MoOCl3···CH3Cl product complex formed by gas-phase abstraction from MoOCl4 by CH3, doublet state by ωB97X-D3(BJ) -> S − S(separated reactants) at 298 K and 1 bar -119.1 J/(mol K), net charge of the first reactant fragment from Hirshfeld population analysis -0.16 e, net spin population (α − β) on the first reactant moiety 1.00
product adduct in the gas-phase ligand-exchange reaction of Al(CH3)2Cl with Zn(C2H5)2 to give Al(C2H5)(CH3)Cl and Zn(C2H5)(CH3), multiplicity: singlet by ωB97X-D3(BJ) -> S − S(separated reactants) at 298 K and 1 bar -181.1 J/(mol K), length of the additional Cl-Zn bond between the two reactants 2.46 Å, MBO of the extra Cl–Zn bond between the two reactants 0.43, net charge of the first reactant fragment from Hirshfeld population analysis -0.07 e
an intermediate of the gas-phase protolysis AlCl3 + N2H4 → Al(NH2NH)Cl2 + HCl, singlet, whose only reacting bonds are the old H-N and the new Al-N, off the path by ωB97X-D3(BJ) -> S − S(separated reactants) at 298 K and 1 bar -159.7 J/(mol K), length of the additional Cl-H bond between the two reactants 1.94 Å, MBO of the extra Cl–H bond between the two reactants 0.29, net charge of the first reactant fragment from Hirshfeld population analysis -0.33 e
reactant complex of the gas-phase abstraction Rh(acac)(cod) + OH → Rh(CH3C(O)CHC(CH2)O)(cod) + H2O, doublet; acac: acetylacetonate, cod: 1,5-cyclooctadiene by ωB97X-D3(BJ) -> S − S(separated reactants) at 298 K and 1 bar -135.8 J/(mol K), length of the additional Rh-O bond between the two reactants 1.95 Å, MBO of the extra Rh–O bond between the two reactants 0.86, net charge of the first reactant fragment from Hirshfeld population analysis 0.32 e, net spin population (α − β) on the first reactant moiety 0.94
product complex of the gas-phase reaction Si(CH3)3(N(CH3)2) + Si(NH2)(OSiH3)3 → Si(CH3)3(NHSi(OSiH3)3) + HN(CH3)2, singlet; second reactant: a molecular model of an amino group on oxide; surface modeled: silicon oxynitride by ωB97X-D3(BJ) -> S − S(separated reactants) at 298 K and 1 bar -192.9 J/(mol K), net charge of the first reactant fragment from Hirshfeld population analysis 0.14 e
the reactant complex of the gas-phase oxidative addition Ir(acac)(CO) + NH3 → IrH(acac)(NH2)(CO), singlet; acac: acetylacetonate by ωB97X-D3(BJ) -> S − S(separated reactants) at 298 K and 1 bar -153.2 J/(mol K), net charge of the first reactant fragment from Hirshfeld population analysis -0.30 e
reactant-side complex (gas-phase ligand exchange, SiHCl3 + Al(C2H5)3 → SiHCl2CH2CH3 + Al(C2H5)2Cl), multiplicity: singlet by ωB97X-D3(BJ) -> S − S(separated reactants) at 298 K and 1 bar -165.6 J/(mol K), net charge of the first reactant fragment from Hirshfeld population analysis 0.19 e
intermediate of the gas-phase ligand exchange Cu(iPr-amd) + BH3 → CuH + BH2N(C(CH3)(NCH(CH3)2))(CH(CH3)2), singlet, with both the old and the new bonds; iPr-amd: N,N'-diisopropylacetamidinate by ωB97X-D3(BJ) -> S − S(separated reactants) at 298 K and 1 bar -176.4 J/(mol K), length of the additional Cu-B bond between the two reactants 2.07 Å, MBO of the extra Cu–B bond between the two reactants 0.40, length of the additional Cu-H bond between the two reactants 1.82 Å, MBO of the extra Cu–H bond between the two reactants 0.27, net charge of the first reactant fragment from Hirshfeld population analysis 0.36 e